Computed values

crystal & symmetry & method & remark & result \\
\hline
Y6Te3SeS2 & C2/m & r²SCAN+rVV10 & - & interband ε2 (0.5 eV) 40; interband ε2 (0.75 eV) 32; interband ε2 (1 eV) 23; interband ε2 (1.25 eV) 11; interband ε2 (1.5 eV) 9.4; interband ε2 (2 eV) 13 \\
Gd$_{3}$BiSn$_{4}$O$_{14}$ (gadolinium bismuth tin oxide) & R$\bar{3}$m, #166 & r²SCAN shifted to the HSE06 gap & - & refractive index at long wavelengths 2.04; electronic permittivity 4.18; refractive index at 589 nm 2.09; birefringence at long wavelengths 0.011; birefringence at 589 nm 0.013; Abbe number 34 \\
Zr$_{2}$TiNi$_{3}$PdAs$_{4}$ & Pm, #6 & r2SCAN meta-GGA & - & nearest neighbours (Ni–As) 2.32 Å; nearest neighbours (Pd–As) 2.48 Å; nearest neighbours (Zr–As) 2.65 Å; nearest neighbours (Ti–As) 2.70 Å \\
TmPdZn intermetallic & Pnma, #62 & r2SCAN meta-GGA & - & interband ε2 (0.5 eV) 56; interband ε2 (0.75 eV) 45; interband ε2 (1 eV) 39; interband ε2 (1.25 eV) 34; interband ε2 (1.5 eV) 27; interband ε2 (2 eV) 16 \\
ordered Hf$_{0.75}$Ti$_{0.25}$As$_{0.5}$P$_{0.5}$ & P3m1, #156 & r2SCAN meta-GGA & - & absorption of a small sphere in water (400 to 700 nm) 15 μm²/μm³; absorption of a small sphere in water (700 to 1350 nm) 5.7 μm²/μm³ \\
LaMg$_{8}$Cu$_{4}$ intermetallic & I4/mmm, #139 & r2SCAN meta-GGA & - & permittivity at 633 nm (ε1) -14; permittivity at 633 nm (ε2) 19 \\
Ta$_{4}$NbB$_{6}$ (tantalum niobium boride) & Cmmm, #65 & r2SCAN meta-GGA & metallic, and in good metals electrons carry most of the heat & bulk over shear modulus 1.33; longitudinal sound speed 6.96 km/s; transverse sound speed 4.27 km/s; mean sound speed 4.71 km/s; Debye temperature 637 K; minimum lattice thermal conductivity 1.8 W/(m K) \\
ordered Rb$_{1.5}$Li$_{0.5}$MgCl$_{4}$ & P$\bar{3}$m1, #164 & HSE06 hybrid DFT & - & calculated least direct gap 6.41 eV; calculated band gap with spin-orbit coupling 6.40 eV \\
C$_{12}$H$_{10}$BrCuN$_{6}$ & P$\bar{1}$, #2 & r²SCAN+rVV10 & - & elastic constant (C24) 16.0 GPa; elastic constant (C25) -0.8 GPa; elastic constant (C26) -2.3 GPa; elastic constant (C34) 24.2 GPa; elastic constant (C35) -5.7 GPa; elastic constant (C36) -3.2 GPa \\
Ca$_{2}$Ti$_{3}$O$_{8}$ (calcium titanium oxide) & C2/m, #12 & r2SCAN meta-GGA & - & gap slope with pressure 7.4 meV/GPa; calculated gap slope with log volume -1.03 eV; calculated least direct gap slope with log volume -1.58 eV; hydrostatic bulk modulus 139 GPa \\
B2 DyZn & - & r2SCAN meta-GGA & - & shear modulus 34.2 GPa; Young's modulus 87.3 GPa; Poisson ratio 0.28; density 8.50 g/cm³; hydrostatic bulk modulus 65.5 GPa; universal anisotropy index 0.64 \\
TaMo$_{2}$Cr intermetallic & F$\bar{4}$3m, #216 & r2SCAN meta-GGA & - & plasma frequency 6.31 eV; rms Fermi velocity 6.25 ×10⁵ m/s; resistivity times mean free path 8.34 ×10⁻¹⁶ Ω m²; spin polarisation of current -13 % \\
Ba$_{4}$LaZr$_{3}$O$_{12}$ (barium lanthanum zirconium oxide) & Im$\bar{3}$m, #229 & r2SCAN meta-GGA & - & absorption of a small sphere in water (400 to 700 nm) 0.67 μm²/μm³; absorption of a small sphere in water (700 to 1350 nm) 4.5 μm²/μm³ \\
Ni$_{4}$PtIn intermetallic & F$\bar{4}$3m, #216 & r2SCAN meta-GGA & - & volume 12.7 Å³/atom \\
Ca5V3O13 & P63/m & HSE06 hybrid DFT & - & calculated band gap 3.42 eV \\
CoIrZnGe (cobalt iridium zinc germanide) & F$\bar{4}$3m, #216 & r2SCAN meta-GGA & - & volume 13.0 Å³/atom \\